| formula | system | theory | remark | result |
|---|---|---|---|---|
| amorphous form of InGaZnO4 | O atom (bonded to 3 Ga and 1 Zn; 3.23 Å from the defect) at interstitial H (charge -1; as a hydroxyl; nearest metals Ga at 2.5 Å, Zn at 2.7 Å, In at 3.0 Å, In at 3.2 Å and Zn at 3.6 Å) | r2SCAN | such values missed their lab check; a learned potential made the glass; metals trap two of the electrons, and in HSE06 such forms are almost never as stable as charge +1; includes a lasting rearrangement of the glass | quadrupole coupling C_Q of ¹⁷O 2.27 MHz; field-gradient asymmetry η 0.89 |
| (111) surface of silicon with one H atop every top-layer Si atom | etch step (*Si)GeH(OH)2 + HF(g) → *SiH + GeHF(OH)2(g) (HF breaking the last Ge-Si back bond), 1.15 nm^2 surface supercell | transition-state theory on rev-vdW-DF2//r2SCAN+rVV10 | r2SCAN+rVV10 missed its lab check on barriers | log10 of the rate of crossing the barrier in s⁻¹ (from the gas at 1 Torr, per free site, 25 °C) -18.7; log10 of the rate of crossing the barrier in s⁻¹ (from the gas at 1 Torr, per free site, 250 °C) -9.7; log10 of the rate of crossing the barrier in s⁻¹ (from the gas at 1 Torr, per free site, 600 °C) -4.7; log10 of the rate constant of crossing the barrier in s⁻¹ (from the adsorbed state, 25 °C) -16.0; log10 of the rate constant of crossing the barrier in s⁻¹ (from the adsorbed state, 250 °C) -3.7; log10 of the rate constant of crossing the barrier in s⁻¹ (from the adsorbed state, 600 °C) 2.9 |